Simulation summary

C5H3BrN2Se2 (P1, no. 1), at 4 GPa by optB88-vdW => hole mass (harmonic mean over directions) 1.114 m_e